DFT results

A Si–F defect pair (Si_C–F_i) in 4H-SiC (at the k site of the C sublattice, magnetization 1 μB (charge state +2) and 0 μB (charge state +1), metastable geometry in charge state +2) was studied in DD-r2SCAN (remark: one charge is never the lowest (negative U)), where its total mass-weighted distortion ΔQ (+2/+1) equals 1.28 amu^½ Å and its maximum atomic displacement between charge states +2 and +1 equals 0.18 Å.